We ran PBEsol on HfTiC2 (R-3m) (compare: mixture) and found that its volume in PBEsol is 11.08 Å³ per atom and its formation energy in PBEsol is -0.906 eV per atom. We ran an estimate of Ce³⁺'s light (r2SCAN+U ΔSCF and a learned potential's force constants, scaled to measurement) on LaGeBO5 (P31) and found that its estimated energy of Ce³⁺'s 5d-4f emission is 3.52 eV. We ran r2SCAN+U on Mn7F16 (C2/m) and found that its volume is 13.3 Å³/atom. When Bi3SbTe6 (Cm) is calculated with r2SCAN+D4, the net moment is 0.00 μB/atom. When magnesium chromate(VI) (MgCrO4) (C2/m) is calculated with r2SCAN, the calculated least direct gap is 2.64 eV. We ran r2SCAN on a (10-10)-oriented Ga3Nd surface (P63/mmc) and found that its surface energy is 1.00 J/m2. When a (10-1)-oriented PtZr2Si2 surface (C2/m) is calculated with r2SCAN, the work function is 3.86 eV. We ran r2SCAN on NbCoLaCaO6 (Pc) and found that its largest atomic moment is 2.56 μB, its magnetisation is 0.00 T and its lead of parallel spins over the best other order is -10 meV per magnetic atom. We ran r2SCAN on InYN2 (Pmma) and found that its energy of formation is -0.92 eV/atom. When a (112)-oriented ordered CdTe0.5Se0.5 surface (P-4m2) is calculated with r2SCAN, the surface energy is 0.29 J/m2. When a neutral S vacancy in osarsite (OsAsS) (P21/c) (S-rich) is calculated with r2SCAN, the defect formation energy is 5.05 eV. When Pd3Rb2S4 (Fddd) is calculated with r2SCAN, the bulk modulus is 26 GPa. We ran r2SCAN+rVV10 on a (001)-oriented VMg4O5 surface (I4/m) and found that its semilocal electron affinity is -0.18 eV and its semilocal ionisation energy is 1.90 eV. When TlNa6I8 (Fm-3m) is calculated with r2SCAN+rVV10, the net moment is 0.00 μB/atom. We ran r2SCAN on the point defect V_Gd^{0} in CuGd3O6 (P-1) (Gd-rich) and found that its defect formation energy is 11.97 eV. When a (112)-oriented AlNi6Co surface (P4/mmm) is calculated with RPBE, the adsorption energy of whole N2 in RPBE is -0.22 eV. We ran r2SCAN+rVV10, with faces that a learned potential relaxed and DFT didn't on InBiBa2Se5 (Cmc21) and found that its formation energy of a 5 nm particle, from slabs that a learned potential relaxed and DFT didn't is -1.304 eV per atom. When SrV3O8 (C2/m) is calculated with HSE06 (remark: the magnetic order is undecided), the largest atomic moment is 0.77 μB, the magnetisation is 0.07 T and the lead of parallel spins over the best other order is 0.0 meV per magnetic atom. When ZrSr6O8 (Fm-3m) is calculated with a symmetry test for polarity (on r2SCAN's structure), the ideal switching field is 0 MV/cm. We ran r2SCAN on a (112)-oriented In4AgBa surface (Cmcm) and found that its work function is 3.56 eV. When Sc3AsTe2 (C2/m) is calculated with r2SCAN+rVV10, the elongation of the equilibrium shape is 1.01, the flatness of the equilibrium shape is 1, the share of the equilibrium shape on its main form of face is 67 %, the mean surface energy of the equilibrium shape is 0.661 J/m² and the formation energy of a 5 nm particle is -1.315 eV per atom. When PtSiS (Pca21) is calculated with HSE06, the energy of formation is -0.85 eV/atom. We ran r2SCAN on InPt2Ba2 (C2/c) and found that its shear modulus is 22 GPa and its Young's modulus is 59 GPa. We ran r2SCAN on MoTa4C4 (P3m1) and found that its mean surface energy of the equilibrium shape is 1.86 J/m², its share of the equilibrium shape on its main form of face is 97 %, its flatness of the equilibrium shape is 1, its elongation of the equilibrium shape is 1.06, its sphericity of the equilibrium shape is 0.82 and its formation energy of a 5 nm particle is -0.387 eV per atom. We ran HSE06 on perovskite KZnF3 (Pm-3m) and found that its calculated band gap is 6.28 eV. When Rb2SrSe2O6 (R-3m) is calculated with r2SCAN+rVV10, the bulk modulus is 41 GPa. When Pb4Bi (R-3m) is calculated with r2SCAN, the volume is 31.3 Å³/atom. We ran r2SCAN on InAsTe (Pnma) and found that its net moment is 0.00 μB/atom. When a (10-10)-oriented VSr2Cl6 surface (P321) is calculated with r2SCAN, the surface energy is 0.36 J/m2. When Cu3CoLa4 (Pm) is calculated with r2SCAN+rVV10, the largest atomic moment is 1.31 μB, the magnetisation is 0.00 T, the size of the spin polarisation at Fermi level is 0.00 % and the lead of parallel spins over the best other order is -19 meV per magnetic atom. We ran r2SCAN on Pd4SrSi4 (I4/m) and found that its energy of formation is -0.65 eV/atom. When Rb2PtI6O18 (R-3) is calculated with HSE06, the calculated least direct gap is 4.06 eV.